Within r²SCAN, AlIrMgPd in F-43m is found to have an interband imaginary permittivity ε″ at 0.5 eV of 51, an interband imaginary permittivity ε″ at 0.75 eV of 36, an interband imaginary permittivity ε″ at 1 eV of 31, an interband imaginary permittivity ε″ at 1.25 eV of 21, an interband imaginary permittivity ε″ at 1.5 eV of 18 and an interband imaginary permittivity ε″ at 2 eV of 12.
Au4Ti3Zr in P4mm was studied in r²SCAN, where its interband imaginary permittivity ε″ at 0.5 eV equals 12, its interband imaginary permittivity ε″ at 0.75 eV equals 27, its interband imaginary permittivity ε″ at 1 eV equals 35, its interband imaginary permittivity ε″ at 1.25 eV equals 28, its interband imaginary permittivity ε″ at 1.5 eV equals 29 and its interband imaginary permittivity ε″ at 2 eV equals 26.